formula	symmetry	theory	remark	result
Sc3Cu2Cd	P4/mmm	DFT (PBEsol)	without LO-TO splitting	maximum zone-center phonon frequency (no LO-TO splitting) 235 cm-1
Pb2Te2Se	Cmcm	SG4	-	ΔEf -0.2 eV per atom